crystal; symmetry; system; theory; remark; result
Sc3Ag2Ga4; C2/m; (001) surface, 21.8 Å film; r²SCAN; -; "mean nearest-neighbor separation 2.673 angstrom; z_max − z_min of the slab's atomic positions 20.18 angstrom; separation of the closest pair of atoms 2.524 angstrom"
SiSSe; No. 65; Sn_Si, on 1 of 8 sublattice sites; r2SCAN+D3(BJ); -; "a 8.504 angstrom; unit-cell edge length b 10.11 angstrom; c-axis lattice parameter 3.552 angstrom; average of the 4 shortest interatomic distances from the doping site 2.464 angstrom; atomic volume change ΔΩ/Ω0 2.812 %"
In₅N₃P₂; No. 8; Pb_In (site 3 of 5), on 1 of 15 sublattice sites; AM05; -; density of states N(E) averaged over approximately EF ± 0.4 eV 0.118 states/eV per atom
KGdTe2; R-3m; (10-10) surface, 7.7 Å film; HSE; -; highest spin moment of any atom 7.084 μB
Sc₃Zn₄Al₂; No. 12; (001) face, thickness t = 21.8 Å; HSE; -; density of states N(E) averaged over approximately EF ± 0.2 eV 0.429 states/eV per atom
CaSb₂S₄; No. 1; -; GGA-PBEsol; -; "a 7.461 angstrom; unit-cell edge length b 7.464 angstrom; c-axis lattice parameter 7.579 angstrom"
YAu₂Al₂; No. 139; (100) face, thickness t = 8.2 Å; GGA-PBEsol; -; workfunction 4.2 eV
CaCuZnAl; No. 160; V_Zn⁰, relative to the pure elements, supercell of 32 atoms; rev-vdW-DF2; doubtful: it includes the strain energy of another functional's geometry; defect formation enthalpy ΔHf 0.8 eV